First-principles data

Li-Cu compound Li4Cu3 (P6/mmm, No. 191)
functional: r2SCAN meta-GGA
volume: 14.2 Å³ per atom